DFT results

Q: What does r²SCAN give for a (001)-oriented C11b molybdenum disilicide surface (15.6 Å film)?
A: The calculated band gap is 0.00 eV.

Q: What does GGA-PBE give for the (11-20) surface of NiAs-type CrTe (P63/mmc) (6.0 Å film)?
A: The density of states within about 0.4 eV of the Fermi level is 0.515 states/eV per atom, the spin polarisation near the Fermi level is 45.39 % and the largest spin moment on one atom is 4.283 μB.

Task: estimate the PBE+D3(BJ) result for a sheet of InGaSSe (R3m) (1 layer).
Answer: mean distance to the nearest neighbour 2.512 Å, height between the outermost atoms 5.054 Å and lattice constant a 3.797 Å

Q: What does GGA-PBEsol give for Ba2AgAuBi2 (P-6m2) (remark: doubtful)?
A: The density of states within about 0.2 eV of the Fermi level is 0.045 states/eV per atom.

Task: estimate the optB86b-vdW result for CoCu (No. 187).
Answer: density of states within about 0.4 eV of the Fermi level 1.040 states/eV per atom, spin polarisation near the Fermi level -60.56 % and largest spin moment on one atom 1.418 μB

Task: estimate the PBEsol+D3 result for neutral As on the In site (next to 1 As and 3 Sb) in In3Ga2As3Sb2 (No. 8) (30-atom cell) (remark: doubtful).
Answer: net spin moment of the cell 0.216 μB and largest spin moment on one atom 0.030 μB

Task: estimate the GGA-PBE result for a (100)-oriented CsRb surface (No. 123) (7.0 Å film).
Answer: mean distance to the nearest neighbour 5.112 Å, distance between the film's outermost nuclei 4.093 Å and shortest distance between two atoms 5.004 Å

Q: What does LDA give for a (010) film of WGeSi (about 8 Å thick ({001} on the underlying tetragonal axes), with Pd for the outermost Ge)?
A: The calculated band gap is 0.00 eV.

Task: estimate the r²SCAN result for Se at the P position in Al4PAs3 (No. 160) (1 in 4).
Answer: substitution energy 0.76 eV

Task: estimate the GGA-PBEsol result for the (110) surface of AlSb (F-43m) (8.7 Å film).
Answer: ionization energy 4.89 eV
Measurements on it find an ionisation energy of 5.22 eV (single crystal, (110) face, 2e+17 carriers per cm³, 300 K, p-type, photoemission threshold).

Q: What does PBE+D3(BJ) give for KAgGeF6 (No. 216)?
A: The calculated widest gap near the Fermi level is 2.272 eV and the calculated gap between filled and empty levels is 2.272 eV.

Q: What does GGA-PBEsol give for shandite Rh3Sn2S2 (R-3m)?
A: The lattice constant a is 5.627 Å and the lattice constant c is 13.28 Å.
Measurements on it find a = 5.627, c = 13.307 Å (trigonal).

Task: estimate the BLYP result for the (110) surface of CdO (Fm-3m) (5.0 Å film).
Answer: work function 4.76 eV

Q: What does MACE-MPA-0 (machine-learned potential) give for a (100)-oriented monoclinic sodium azide surface (14.8 Å film) (remark: doubtful)?
A: The surface energy is 0.28 J/m2.

Q: What does LDA give for monoclinic InSe (C2/m)?
A: The hole mass (harmonic mean over directions) is 0.275 m_e.
Measurements on InSe (hexagonal) find a hole mass of 0.5 m_e (in the basal plane).

Q: What does HSE06@PBE give for a (11-20)-oriented GaAlN2 surface (No. 156) (9.4 Å film)?
A: The calculated smallest direct gap is 3.642 eV.